Computed values

PBEsol on HSE06 geometries run on monoclinic HfO2 [P21/c], S on O's site next to Sr on Hf's site, charge +1, spin 1/2, on the O site with 3 Hf at a mean 2.08 Å, about C1 symmetry, nucleus: Sr with 6 O at 2.25 to 2.51 Å and 1 S at 2.74 Å, part of the defect, 2.74 Å from the atom with the most spin (remark: this charge is never the stable one; the isotropic part lacks core polarization) finished: strontium-87 Fermi-contact hyperfine coupling = -0.47 MHz, axial hyperfine constant b(⁸⁷Sr) (with A∥ = a + 2b) = -2.10 MHz
DD-PBE0 on HSE06 geometries run on A-type La₂O₃, Sr on the La site complexed with an interstitial H atom, charge -1, spin 1/2, about Cs symmetry, nucleus: Sr with 7 O at 2.44 to 2.87 Å and 1 H at 2.71 Å, part of the defect, 2.71 Å from the atom with the most spin (remark: this charge is never the stable one; the isotropic part lacks core polarization) finished: strontium-87 Fermi-contact hyperfine coupling = 3.40 MHz, axial hyperfine constant b(⁸⁷Sr) (with A∥ = a + 2b) = -0.09 MHz
PBEsol on HSE06 geometries run on HfZrO4 [Pc], Sr on Hf's site, polar orthorhombic phase, Hf and Zr in alternate (001) planes, charge -1, spin 1/2, about C1 symmetry, nucleus: Sr with 8 O at 2.32 to 3.06 Å, part of the defect, 2.34 Å from the atom with the most spin (remark: this charge is never the stable one; the isotropic part lacks core polarization) finished: strontium-87 Fermi-contact hyperfine coupling = -13.9 MHz, axial hyperfine constant b(⁸⁷Sr) (with A∥ = a + 2b) = -6.79 MHz
DD-PBE0 on HSE06 geometries run on tetragonal SrTiO3 [I4/mcm], Al on Ti's site next to a vacancy of O, charge +2, spin 1/2, on the O site with 4 Sr and 2 Ti at a mean 2.49 Å, about C1 symmetry, nucleus: Sr with 11 O at 2.64 to 2.80 Å, 2.67 Å from the atom with the most spin (remark: some of the distortion may be the host's own; the isotropic part lacks core polarization) finished: strontium-87 Fermi-contact hyperfine coupling = 5.37 MHz, axial hyperfine constant b(⁸⁷Sr) (with A∥ = a + 2b) = 0.38 MHz
PBEsol on HSE06 geometries run on baddeleyite (ZrO₂), C on the O site complexed with Sr on the Zr site, charge +1, spin 1/2, on the O site with 3 Zr at a mean 2.09 Å, about C1 symmetry, nucleus: Sr with 6 O at 2.31 to 2.44 Å and 1 C at 2.54 Å, part of the defect, 2.54 Å from the atom with the most spin (remark: this charge is never the stable one; the isotropic part lacks core polarization) finished: strontium-87 Fermi-contact hyperfine coupling = 1.97 MHz, axial hyperfine constant b(⁸⁷Sr) (with A∥ = a + 2b) = -0.92 MHz